| Crystal | Space group | Case | Theory | Remark | Result |
|---|---|---|---|---|---|
| conversion of surface-bound cyclo[CCH2CH2CHCCH2CHCH] to cyclo[CCH2CHCHCCH2CHCH] by O adatoms, with OH* as co-product, on Rh(100) | - | - | RPBE//rev-vdW-DF2 | not checked against measurements | ΔE_rxn (species adsorbed separately) -0.17 eV |
| β-phase Si3N4(0001) with surface group densities of 6.0 nm⁻² (NH2) and 6.0 nm⁻² (NH) | - | reaction N-H* + VO(OiPr)3 → N-VO(OiPr)2* + iPrOH (first ligand exchange), 1.50 nm² cell | rev-vdW-DF2//r²SCAN+rVV10 | not checked against measurements | adsorption energy before reaction (negative if bound) -0.81 eV; reaction energy ΔE, separated reactants → separated products -0.05 eV; energy change from separated reactants to products still adsorbed on the surface -0.43 eV; energy required to desorb the gaseous product 0.38 eV |
| isolated Co adatom on a pseudomorphic Cu monolayer on Pt(111) | - | - | r²SCAN+rVV10 | it's partly embedded in the top layer; the added element's arrangement is assumed | energy change on exchange with a surface atom -0.336 eV |
| gas-phase silylation Ir(EtCp)(CO)2 + SiH4 → Ir(SiH3)(CO)2 + EtCpH | - | EtCpH: 1-ethylcyclopentadiene | ωB97X-D3(BJ) | - | singlet TS entropy with respect to the isolated reactants (step 2 of 2, 298 K, 1 bar) -150.0 J/(mol K); ZPE contribution to ΔH‡ referenced to infinitely separated reactants (singlet channel, step 2 of 2) -0.5 kJ mol⁻¹ |
| hydrogen-passivated Si0.5Ge0.5(100)-2×1 surface with a single H bonded to every dimer atom | - | etch step (*Ge)(*Si)(*SiH)GeF + HF(g) → (*Ge)(*Si)GeF2 + *SiH2 (HF breaking the Ge-Si dimer bond), at the Ge that starts bonded to F at 1.77, Si at 2.40, Si at 2.46 and Ge at 2.44 Å, whose 2.46 Å bond breaks, 1.22 nm² cell | HSE06-D3(BJ)//r²SCAN+rVV10 | its k-points omit Γ, so the gap may be too wide; one random arrangement of the alloy | calculated initial thin-slab band gap including surface states 2.03 eV; highest occupied level of the slab relative to the vacuum level before reaction -5.60 eV; LUMO level of the slab before the etch step (E_vac = 0) -3.56 eV; calculated band gap of the thin slab at the transition state, including surface states 1.98 eV; calculated HOMO–LUMO gap of the thin slab with the reaction products adsorbed, including surface states 2.13 eV |
| a shorted capacitor of polar (Pca21) Hf0.5Zr0.5O2 (001) between Mo(110) electrodes | - | 8 cation planes thick, ordered alloy, bcc Mo strained to fit the film, abrupt single-domain model, polarization counted from cubic fluorite, with Al in place of the metal of the electrode's first plane at its top interface, polarized away from the top interface | r²SCAN+rVV10 | not checked against measurements; an electrode reconstructed | shift of the top interface's electron barrier from the unmodified interface's -0.29 eV |
| Cl2 adsorbed on bare monoclinic HfO2(001) | - | coverage 0.95 per nm², reacted: split into Cl (on Hf) and Cl (on O), 1 Cl-Cl bond opened | HSE06-D3//r²SCAN+rVV10 | not checked against measurements; the surface is metastable, as it has a lower form; other products may be lower | ΔE_ads, reactive, from the gas phase (exothermic < 0) -2.43 eV |
| an N vacancy near the interface of Al2O3 on Al0.25Ga0.75N(0001) | - | 1.5 Å into the Al0.25Ga0.75N from interface 1, the Ga face, (0001), of Al0.25Ga0.75N against Al2O3 | HSE | one site in one model; a metastable level; the defect moves or rebonds away from this site; includes a wider rearrangement of the stack; an unsure charge correction; this method missed its lab check | (+3/+2) charge transition level above the VBM of Al0.25Ga0.75N 3.08 eV; (+2/+1) charge transition level above the VBM of Al0.25Ga0.75N 1.66 eV |
| Al(CH3)2Cl* → Al(CH3)2* + Cl* on Al/Ni-terminated NiAl(110) with 3.2 preadsorbed PF3 per nm² | - | 0.94 nm² cell | harmonic transition-state theory on optB88-vdW//rev-vdW-DF2 | the same calculation in rev-vdW-DF2 missed its lab check on clean surfaces' barriers; it may split as it lands; no saddle was found on the path; may be too fast, as any rise to the separated fragments isn't counted | log₁₀ of the forward rate constant k_f (s⁻¹) at 200 °C 11.2; log₁₀ of the forward rate constant k_f (s⁻¹) at 300 °C 11.6; log₁₀ of the forward rate constant k_f (s⁻¹) at 400 °C 11.9 |
| hydroxylated α-Al2O3(1-102) with 4.1 terminal OH and 4.1 bridging OH per nm², with SiH2Cl2 adsorbed | - | coverage 0.82 per nm², intact | ωB97M-V//r²SCAN+rVV10 | not checked against measurements; at best metastable, as a reacted form is lower in r2SCAN+rVV10 | adsorption energy, negative when adsorption is favourable -1.72 eV |
| amorphous ZrO2 sandwiched between two Pt(111) electrodes | - | O atom (bonded to 3 Zr at 2.02 to 2.52 Å; 4.4 Å into the amorphous ZrO2 from the electrode's outer plane) in a stack | LAK ΔSCF on r²SCAN geometries | atoms' shifts narrowly missed their lab check; one small model of the interface; the oxide's binding energies are probably too high | O 1s CEBE (zero at E_F, scale calibrated to one measured line) 528.81 eV |
| bare anatase TiO2(101) | - | surface O atom (bonded to 2 Ti, and to Mo of the adsorbate; 0.1 Å above the adsorbate-free surface's top heavy atom) beside intact adsorbed MoOCl4, coverage 0.86 per nm² | HSE06 ΔSCF on r²SCAN+rVV10 geometries | its lab check passed, but had no case like this; partly dissociated, with a bond stretched by over 18%; at best metastable, as a reacted form is lower | binding energy E_b of the oxygen 1s level with respect to the vacuum level of the surface without adsorbates (calibrated to one measured line) 536.54 eV; O 1s chemical shift referenced to the substrate's own O 1s line 0.90 eV |
| 4H-SiC | P63mc | defect pair of a titanium substitutional on silicon and an interstitial oxygen atom (Ti_Si–O_i), 4H polytype, charge +1, spin 1/2, on the quasi-cubic site of Si, about Cs symmetry, nucleus: Ti with 1 O at 1.93 Å and 5 C at 1.97 to 2.83 Å, part of the defect, 2.35 Å from the atom with the most spin | PBEsol on HSE06 geometries | - | local spin population from Voronoi analysis 0.138 electrons |
| Si(001) 2×1 surface without co-adsorbates | - | reaction GeCl3* → GeCl2* + Cl* (decomposition of an adsorbed fragment; the group's Cl moves to a surface Si atom that is two bonds from its site, and its Ge atom bonds to a surface Si atom that is two bonds from its site) at the two atoms of one dimer (Si-GeCl3 and Si-Cl), 2.36 nm² cell | r²SCAN+rVV10 | not checked against measurements; the surface rearranged as it relaxed | ΔE to the best-site product found -1.23 eV |
| clean (110) surface of InP | - | surface P atom (bonded to 3 In, and to Mo of the adsorbate; 0.3 Å below the adsorbate-free surface's top heavy atom) beside intact adsorbed MoO2Cl2, coverage 0.68 per nm² | r²SCAN on r²SCAN+rVV10 geometries | - | Bader effective charge of phosphorus in the ground state -0.84 e; q_Bader(P) with the core hole (hole charge included) -0.90 e |
| HfC | Fm-3m | tungsten diffusing interstitially | RPBE on r²SCAN geometries | not checked against measurements | barrier to long-range 3D migration 1.14 eV; solution energy at the highest saddle point, relative to bulk W 10.79 eV |
| α-cristobalite SiO2(101) slab bearing 4.9 single silanols (≡Si-OH) per square nanometer of surface | - | band of the bend of OH bonded to Si (mixed with the Si-O stretch of OH bonded to Si; motion of the slab's own bonds; 3 modes per cell) at the reacting site after the step O-H* + HfI4 → O-HfI3* + HI, 1.6 nm² cell | GGA-PBEsol | such values missed their lab check in r2SCAN+rVV10; the product may have lower forms; less sure, as it couples to atoms that were held | mean harmonic wavenumber weighted by IR intensity 864 cm⁻¹ |
| tetragonal rutile SnO2 | - | technetium substitutional on tin (TcSn), net spin 2 μB at charge +1 and 3 μB at charge 0 | HSE | such barriers missed their lab check, and real ones can be far lower | classical electron capture barrier at charge +1 from the configuration coordinate diagram 0.06 eV; ΔE_b for e⁻ capture (Marcus), initial charge state +1 0.07 eV; classical barrier to hole trapping by the defect in charge state 0, from configuration-coordinate curves 0.17 eV; Marcus hole-capture barrier, q = 0 0.13 eV |
| Ge–Si bond oxidation in Ge(OH)2F-SiH3 (SiGe model cluster) by aqueous HO2⁻ | - | 3 further explicit waters, etchant at 1 mol/L, multistep oxidation | LC-ωPBE-D3(BJ)/SMD//B3LYP-D4 | this method missed its lab check | Gibbs energy of the second transition state relative to the separated reactants (Si-O forms and Ge-O breaks, 25 °C) 18.3 kJ/mol; Gibbs energy of the second intermediate relative to the separated reactants, with the bond intact, 25 °C 14.5 kJ mol⁻¹; Gibbs energy of the third transition state relative to the separated reactants (Ge-O forms, Ge-Si breaks, O-O breaks and H transfer, 25 °C) 30.2 kJ/mol |
| FSG (SiOF) with 7 at.% F (modeled as Si36F8O68) | - | reaction Si-O + HBr → Si-Br + H-O of one molecule with one Si-O bond, at one 1.63 Å bond picked for a low product, with the attacked Si bonded to 4 O, and the leaving O to 2 Si at an angle of 128° to the bond | transition-state theory on r²SCAN+rVV10 | not checked against measurements; the glass is a bond-switching model; the highest of 2 saddles; no tunnelling or back reaction | decadic logarithm of the kinetic prefactor in s⁻¹ with the zero-point vibrational term at 900 °C 11.8 |
| zinc-blende ZnSe | F-43m | P on Se's site, net spin 0 μB at charge +1 and 1 μB at charge 0 | r²SCAN | one charge would lose its carrier to a band; this method missed its lab check | ε(+1/0) − E_v -0.46 eV; E_c − ε(+1/0) 2.34 eV |
| a shorted capacitor of polar (Pca21) Hf0.5Zr0.5O2 (111) between Pt(111) electrodes | - | 6 cation planes thick, ordered alloy, fcc Pt strained to fit the film, abrupt single-domain model, polarization counted from cubic fluorite, with Al in place of all the outermost cations and 1/2 O removed for each outermost cation at its top interface, polarized away from the top interface, planes counted from the interface that the polarization points away from | r²SCAN+rVV10 | not checked against measurements; an electrode reconstructed | Fermi-level density of states of cation layer 1 0.0037 per eV per cation; Fermi-level density of states of cation layer 2 0.0015 per eV per cation; Fermi-level density of states of cation layer 3 6.9e-05 per eV per cation; Fermi-level density of states of cation layer 4 0.00011 per eV per cation; Fermi-level density of states of cation layer 5 0.0019 per eV per cation; Fermi-level density of states of cation layer 6 0.028 per eV per cation |
| interfacial Zr at coincident Ru(0001)/TaN(0001) (WC type, Ta-terminated) | - | one solute atom per 1.01 nm², matched at 16:13 surface cells, rotated by 13.9°, TaN strained by 2.2% and 2.2% | r²SCAN | not checked against measurements; an idealized interface, with no sites tried inside the TaN | segregation energy at the most stable site, relative to a substitutional site in bulk Ru (negative = favorable segregation) -0.35 eV |
| dissociation of adsorbed CH2C(O)CHC(CH)O into adsorbed CHC(O)CHC(CH)O and H on Ir(100) | - | - | harmonic transition-state theory on r²SCAN+rVV10//rev-vdW-DF2 | the same calculation in rev-vdW-DF2 missed its lab check on barriers | log₁₀ of the forward rate constant k_f (s⁻¹) at 200 °C 8.1; log₁₀ of the forward rate constant k_f (s⁻¹) at 300 °C 9.0; log₁₀ of the forward rate constant k_f (s⁻¹) at 400 °C 9.6; log10 of the reverse rate coefficient in s⁻¹ per surface site at 300 °C, for unit coverages of the reacting species 6.4 |